First-principles data

ordered Mg0.5Zn0.5O in Pmc2_1, no. 26, (010)-oriented surface, 11.2 Å slab / rigid-ion Morse (force field) / surface formation energy 1.22 J/m2
ordered Mg0.6Zn0.4O in I4/mmm, no. 139, (110)-oriented surface, 4.3 Å slab / r²SCAN (remark: doubtful: it includes the strain energy of another functional's geometry) / surface formation energy 1.05 J/m2
CaSnO3 in Pnma, (001) surface, 8.4 Å film / LDA (remark: doubtful: it includes the strain energy of another functional's geometry) / surface formation energy 1.61 J/m2
Y2O3 in R-3c, no. 167, (0001)-oriented surface, 12.5 Å slab / LDA (remark: doubtful: it includes the strain energy of another functional's geometry) / surface formation energy 1.73 J/m2; vs observed: Y2O3 (cubic, Ia-3): mean surface energy = 1.66 J/m² (surface enthalpy)
GaSb in I-4m2, no. 119, (100)-oriented surface, 10.9 Å slab / PBEsol / surface formation energy 0.47 J/m2
Ga5P2As3 in R3m, (11-20) surface, 5.9 Å film / SevenNet-0+D3(BJ) (machine-learned potential) / surface formation energy 0.87 J/m2
CoCuAl2 in Pmn21, (100) surface, 6.2 Å film / PBEsol / surface formation energy 1.66 J/m2
Ba3Al2Si2 in Immm, no. 71, (100)-oriented surface, 8.5 Å slab / PBE (remark: doubtful: it includes the strain energy of another functional's geometry) / surface formation energy 0.73 J/m2